At the r2SCAN ΔSCF on r2SCAN+rVV10 geometries level, a surface Si atom (bonded to 2 O and C, and to O of the adsorbate; 1.9 Å below the adsorbate-free surface's top heavy atom) beside reacted OH (bonded to the surface, from which CH3 came loose) on a-SiO2 with CH3 bonded to surface Si at 4.1 groups/nm² (0.69 nm⁻² coverage) (remark: its lab check passed, but had no case like this; one small patch, and a learned potential made the glass; other products may be lower) shows a Si 2p3/2 core-electron binding energy (CEBE) from the adsorbate-free substrate's vacuum level on a scale anchored to one measured line of 107.46 eV, a ΔEB(Si 2p3/2) relative to the substrate line of -0.63 eV, a ΔBE_initial(Si 2p3/2) vs. substrate peak of -0.67 eV and a final-state relaxation term in BE(Si 2p3/2) − BE(substrate Si 2p3/2) of 0.04 eV.

At the DFT (PBEsol) level, (La, W) co-doped monoclinic Hf0.5Zr0.5O2 (P21/c) with 12.5% La and 6.25% W on the cation sites (fully relaxed Hf13Zr13La4W2O64 supercell, one special quasi-random structure) (remark: the monoclinic phase is strongly distorted; linear only in small fields) shows a mean static dielectric constant at fixed strain of 27.7, a smallest eigenvalue of the static εr tensor at zero strain change of 19.8, an ε2^S (static, ε1^S ≤ ε2^S ≤ ε3^S, principal values) of 29.0 and a highest principal component of the static clamped-strain permittivity of 34.3.

According to scalar-relativistic LDA, an isolated neutral N–Sn atom pair (lowest-energy state found, with respect to the isolated atoms) (remark: not checked against measurements) has an interaction energy at a separation of 1 Å of 54.96 eV, an interaction energy at a separation of 1.1 Å of 32.92 eV, an interaction energy at a separation of 1.2 Å of 18.39 eV, an interaction energy at a separation of 1.3 Å of 8.951 eV, an interaction energy at a separation of 1.4 Å of 2.993 eV and an interaction energy at a separation of 1.5 Å of -0.616 eV.

According to DFT (PBEsol), the P21/c monoclinic phase of Hf0.5Zr0.5O2 with Ba dopants at 3.12% of cation sites and charge-neutralizing O vacancies at 1.56% of sites (epitaxially strained to the (001) plane of the polar phase at 0% biaxial strain, in its own lowest-energy orientation, single Zr16Hf15BaO63 SQS) (remark: not checked against measurements) has a mean static dielectric constant at fixed strain of 19.8, a clamped out-of-plane static dielectric constant with the long axis normal to the film and the 2-fold axis in-plane of 16.7, a mean optical dielectric constant of 5.15, a smallest eigenvalue of the static εr tensor at zero strain change of 16.3, an ε2^S (static, ε1^S ≤ ε2^S ≤ ε3^S, principal values) of 21.5 and a highest principal component of the static clamped-strain permittivity of 21.6.

According to PBEsol on HSE06 geometries, the model's 3 Si atoms bonded to three Si and one O in the Si in a stack of SiO2 film on the Si(001) substrate in model 3 (remark: atoms' shifts narrowly missed their lab check; one small model of the interface; the frozen core made Si's shifts 12% too large in test molecules) has a mean initial-state Si 2p BE shift vs. the mean line inside the Si of 0.34 eV, a minimum initial-state Si 2p core-level shift relative to the mean line inside the Si of 0.08 eV and a max initial-state ΔEB(Si 2p) relative to the mean EB inside the Si of 0.60 eV.

According to r2SCAN+rVV10 on r2SCAN geometries, the recoil ejection of SiCl3 from the surface of initially clean Si(100)-p(2×2) (asymmetric dimers) with 6.8 HCl/nm² added (T = 0 K, supercell area 1.18 nm², outward normal recoil of the whole SiCl3 species, with its Si atom 1.03 Å deeper than the topmost atom and 1 Si–Si bond to the surface) (remark: the same calculation in r2SCAN missed its lab check on differences between elements' cohesive energies) has a single-point removal energy of neutral SiCl3 with no geometry optimization of 3.24 eV.

According to DD-r2SCAN, Pd on Zn's site in wurtzite ZnO [P63mc] (net spin 2 μB at charge +2 and 3 μB at charge +1) (remark: a lower electronic state was found; such values missed their lab check) has a classical (Franck-Condon) emission energy for radiative electron capture at charge +2 of 1.38 eV and a vertical optical transition energy for hole ionization at q = +2 of 1.97 eV.

According to scalar-relativistic MP2, an isolated neutral Br–Hg atom pair (lowest-energy state found, with respect to the isolated atoms) (remark: not checked against measurements) has an interaction energy at a separation of 1.8 Å of 6.197 eV, an interaction energy at a separation of 2 Å of 1.718 eV, an interaction energy at a separation of 2.2 Å of -0.045 eV and an interaction energy at a separation of 2.4 Å of -0.577 eV.

According to DFT (r2SCAN), missing O atom with N added, near the boundary of amorphous SiO2 on amorphous InGaZnO4 (model 2) (0.5 Å from interface 2 on the amorphous InGaZnO4 side) (remark: one site in one model; a metastable level in HSE06; the glass itself may hold the carrier; includes a wider rearrangement of the stack; the same calculation in HSE06 missed its lab check) has a +2/+1 CTL referenced to the VBM of amorphous InGaZnO4 of 0.58 eV.

At the PBEsol on rescaled r2SCAN geometries (VASP) level, In on B's site at the coherent twin boundary on (111) in BAs [F-43m] (a rotation twin, charge 0) (remark: not checked against measurements) shows a segregation energy at the site closest to the fault plane (negative = bound) of -0.145 eV.

According to LAK on r2SCAN geometries, a Zn atom (bonded to 5 O; 3.08 Å from the defect) at an O vacancy holding one H (charge -1; as H on metal; the missing O was bonded to 2 In and 1 Zn; nearest metals In at 1.7 Å, In at 2.1 Å, Zn at 2.1 Å, In at 3.4 Å and In at 3.5 Å) in amorphous multicomponent oxide with In, Ga and Zn cations in a mole ratio of 4:2:3 (remark: such values missed their lab check; a learned potential made the glass; metals trap two of the electrons, and in HSE06 such forms are almost never as stable as charge +1) has a ⁶⁷Zn quadrupole coupling constant (C_Q) of -12.6 MHz.

According to r2SCAN-D4//ωB97X-D3(BJ), the gas-phase ion-pair formation e⁻ + SiF3(dmae) → SiF2(dmae)⁺ + F⁻ + e⁻ (dmae: 2-dimethylaminoethoxo) (remark: not checked against measurements) has an Eth (thermochemical, 0 K) of 8.34 eV.